{"formula": "orthorhombic AlMgPd", "sg": "Cmcm", "xc": "phonons alone in r2SCAN, at 300 K", "r2SCAN electron mean free path at 300 K [nm]": 11.7}
{"formula": "D022 TaNi3", "sg": "I4/mmm", "xc": "phonons alone in r2SCAN, at 300 K", "r2SCAN electron mean free path at 300 K [nm]": 14.5}
{"formula": "tetragonal Cu4RbSe3", "sg": "P4/mmm", "xc": "phonons alone in r2SCAN, at 300 K", "r2SCAN electron mean free path at 300 K [nm]": 3.9}
{"formula": "Pt2BiSb", "sg": "P-6m2", "xc": "phonons alone in r2SCAN, at 300 K", "r2SCAN electron mean free path at 300 K [nm]": 6.6}
{"formula": "GaAl", "sg": "I4/mmm", "xc": "phonons alone in r2SCAN, at 300 K", "r2SCAN electron mean free path at 300 K [nm]": 11.2}
{"formula": "AsCNb2 MAX phase", "sg": "P63/mmc", "xc": "phonons alone in r2SCAN, at 300 K", "r2SCAN electron mean free path at 300 K [nm]": 7.3}
{"formula": "NiAs-type CuSn", "sg": "P63/mmc", "xc": "phonons alone in r2SCAN, at 300 K", "r2SCAN electron mean free path at 300 K [nm]": 16.1}
{"formula": "hexagonal BBeMo", "sg": "P63/mmc", "xc": "phonons alone in r2SCAN, at 300 K", "r2SCAN electron mean free path at 300 K [nm]": 10.0}
{"formula": "Sr4GaGe3", "sg": "Pmm2", "xc": "phonons alone in r2SCAN, at 300 K", "r2SCAN electron mean free path at 300 K [nm]": 10.7}
{"formula": "cubic LuMgPd2", "sg": "Fm-3m", "xc": "phonons alone in r2SCAN, at 300 K", "r2SCAN electron mean free path at 300 K [nm]": 11.0}
{"formula": "cubic Nb3Sb", "sg": "Pm-3n", "xc": "phonons alone in r2SCAN, at 300 K", "r2SCAN electron mean free path at 300 K [nm]": 5.1}
{"formula": "Li2IrGa", "sg": "F-43m", "xc": "phonons alone in r2SCAN, at 300 K", "r2SCAN electron mean free path at 300 K [nm]": 15.5}
{"formula": "tetragonal CaPtSi3", "sg": "I4mm", "xc": "phonons alone in r2SCAN, at 300 K", "r2SCAN electron mean free path at 300 K [nm]": 7.9}
{"formula": "tetragonal CaH (calcium monohydride)", "sg": "P4/nmm", "xc": "phonons alone in r2SCAN, at 300 K", "r2SCAN electron mean free path at 300 K [nm]": 19.4}
{"formula": "LaIrSi2", "sg": "Cmcm", "xc": "phonons alone in r2SCAN, at 300 K", "r2SCAN electron mean free path at 300 K [nm]": 4.7}
{"formula": "tetragonal As2LaPd2", "sg": "I4/mmm", "xc": "phonons alone in r2SCAN, at 300 K", "r2SCAN electron mean free path at 300 K [nm]": 5.0}
{"formula": "monoclinic As2KPd2", "sg": "C2/m", "xc": "phonons alone in r2SCAN, at 300 K", "r2SCAN electron mean free path at 300 K [nm]": 5.8}
{"formula": "tetragonal CdInMg2", "sg": "P4/mmm", "xc": "phonons alone in r2SCAN, at 300 K", "r2SCAN electron mean free path at 300 K [nm]": 16.0}
{"formula": "tetragonal AuH4Li4Pt3", "sg": "P4/mmm", "xc": "phonons alone in r2SCAN, at 300 K", "r2SCAN electron mean free path at 300 K [nm]": 29.2}
{"formula": "hexagonal Ca3Ga8La", "sg": "P6/mmm", "xc": "phonons alone in r2SCAN, at 300 K", "r2SCAN electron mean free path at 300 K [nm]": 7.1}
{"formula": "cubic NiScSn", "sg": "F-43m", "xc": "phonons alone in r2SCAN, at 300 K", "r2SCAN electron mean free path at 300 K [nm]": 3.4}
{"formula": "CaF2-type platinum dialuminide", "xc": "phonons alone in r2SCAN, at 300 K", "r2SCAN electron mean free path at 300 K [nm]": 13.2}
{"formula": "Sr2IrH6", "sg": "Fm-3m", "xc": "phonons alone in r2SCAN, at 300 K", "r2SCAN electron mean free path at 300 K [nm]": 15.6}
{"formula": "CaRhCuZn3", "sg": "P-6m2", "xc": "phonons alone in r2SCAN, at 300 K", "r2SCAN electron mean free path at 300 K [nm]": 10.1}